Formula & Space group & Functional & Remark & Energy of mixing ΔE$_{mix}$ (reference states: AgCu$_3$O$_2$ and KCu$_3$O$_2$, both in space group R$\bar{3}$m) [meV/atom] \\
\hline
KAgCu$_6$O$_4$ & #166 & PBE & doubtful: the cell and its end members may not have kept one structure & 22.44 \\